Calculated properties

Crystal & Symmetry & System & Method & Remark & Result & observed \\
\hline
SrCuSe2 & Cmcm & (001) biaxial strain, ε = +1.2% & HSE06 & - & density of states within about 0.2 eV of the Fermi energy 0.088 states/eV per atom & - \\
Sn & Pm-3m & - & rev-vdW-DF2 & - & density of states within about 0.2 eV of the Fermi energy 0.623 states/eV per atom; arithmetic mean of the Voigt and Reuss shear moduli 13.69 GPa; Hill-averaged Young's modulus 37.01 GPa; single-crystal elastic constant C44 4.10 GPa; polycrystalline Poisson's ratio ν (Hill average) 0.352 & Sn (I41/amd): Poisson's ratio 0.34 (298 K); Sn (β (tetragonal), I41/amd): shear modulus 20.6 GPa; Sn (β, I41/amd): Young's modulus 49.9 GPa (293 K) \\
Ti3Nb2VGeSi2 & Amm2 & - & mTASK & - & density of states within about 0.2 eV of the Fermi energy 0.702 states/eV per atom & - \\
Cd2LuPt & Cmcm & - & PBEsol & - & density of states within about 0.2 eV of the Fermi energy 0.431 states/eV per atom & - \\
Al2TaC2 & Immm & P = 4.5 GPa & HISS & - & density of states within about 0.2 eV of the Fermi energy 0.213 states/eV per atom & - \\
AuAg2Te2 & C2/m & - & WC & - & density of states within about 0.2 eV of the Fermi energy 0.292 states/eV per atom & - \\
RhAu8 & I4/mmm & +3% uniaxial strain parallel to [001] & LDA & - & density of states within about 0.2 eV of the Fermi energy 0.476 states/eV per atom & - \\
Hf5Cd4Al & P4/mmm & (001) biaxial strain, ε = +1.5% & HISS & - & density of states within about 0.2 eV of the Fermi energy 0.716 states/eV per atom; average in-plane normal stress (+ tensile, − compressive) 0.974 GPa & - \\
Sr2SnAs2 & Immm & - & HSE06 & - & density of states within about 0.2 eV of the Fermi energy 0.263 states/eV per atom & - \\
Sr2Au3Ag4 & Fmmm & +0.75% uniaxial strain parallel to [001] & r²SCAN+SOC & - & density of states within about 0.2 eV of the Fermi energy 0.342 states/eV per atom & - \\
CuClI & P-1 & -0.75% uniaxial strain along [100] & rev-vdW-DF2 & - & density of states within about 0.2 eV of the Fermi energy 0.578 states/eV per atom & - \\
γ-TiAl & P4/mmm & +0.5% uniaxial strain along [001] & SCAN+rVV10 & - & density of states within about 0.2 eV of the Fermi energy 0.759 states/eV per atom; mean magnitude of the group velocity on the Fermi surface 4.171 10⁵ m/s; elastic strain energy 0.221 meV atom⁻¹; uniaxial stress σ (positive in tension) 0.792 GPa & - \\
PuIr2Si2 & P4/nmm & - & r2SCAN & not the ground state & density of states within about 0.2 eV of the Fermi energy 0.726 states/eV per atom; spin polarisation near the Fermi level 33.30 %; highest spin magnetic moment among all atomic sites 4.832 μ_B & - \\
Ta2MoGa2 & P4/mbm & - & PBEsol & - & density of states within about 0.2 eV of the Fermi energy 0.291 states/eV per atom & - \\
AgCu2F4 & P-42m & P = 1 GPa & vdW-DF-cx & - & density of states within about 0.2 eV of the Fermi energy 0.693 states/eV per atom; spin polarisation near the Fermi level -96.36 %; highest spin magnetic moment among all atomic sites 0.368 μ_B & - \\
Ge2Si2C & Imm2 & P = 12 GPa & PBEsol & doubtful: the k-mesh, or the interpolation on it, may be too coarse & density of states within about 0.2 eV of the Fermi energy 0.120 states/eV per atom & - \\
TiNi4Au & F-43m & P = 2.5 GPa & PBEsol & - & density of states within about 0.2 eV of the Fermi energy 0.637 states/eV per atom & - \\
Ga4PBi3 & P-43m & - & SCAN & - & density of states within about 0.2 eV of the Fermi energy 0.081 states/eV per atom & - \\
Ti4CrN5 & R-3m & - & BEEF-vdW & - & density of states within about 0.2 eV of the Fermi energy 0.416 states/eV per atom; spin polarisation near the Fermi level -7.80 %; highest spin magnetic moment among all atomic sites 2.371 μ_B & - \\
PtPdNiGa & Pmmm & - & PBEsol+SOC & - & density of states within about 0.2 eV of the Fermi energy 0.944 states/eV per atom; highest spin magnetic moment among all atomic sites 0.308 μ_B; maximum magnitude of the site-projected orbital moment 0.019 μ_B & - \\
Sr2PdCd & P4/mmm & - & PBEsol & - & density of states within about 0.2 eV of the Fermi energy 0.584 states/eV per atom & - \\
BaPtN & P42/mmc & - & r2SCAN & - & density of states within about 0.2 eV of the Fermi energy 0.283 states/eV per atom; arithmetic mean of the Voigt and Reuss shear moduli 43.79 GPa; Hill-averaged Young's modulus 114.8 GPa; single-crystal elastic constant C11 250.2 GPa; single-crystal elastic constant C12 57.17 GPa; single-crystal elastic constant C13 53.73 GPa & - \\
Ca2Pt2In & C2/c & biaxially strained by +1.5% in the (100) plane, cell otherwise fixed & PBEsol & - & density of states within about 0.2 eV of the Fermi energy 0.362 states/eV per atom; elastic strain energy 5.163 meV atom⁻¹; average in-plane normal stress (+ tensile, − compressive) 2.400 GPa & - \\
molybdenum diphosphide & Cmc21 & -1.5% uniaxial strain parallel to [100] & r²SCAN+D3(BJ) & - & density of states within about 0.2 eV of the Fermi energy 0.146 states/eV per atom; elastic strain energy 2.932 meV atom⁻¹; uniaxial stress σ (positive in tension) -4.424 GPa & - \\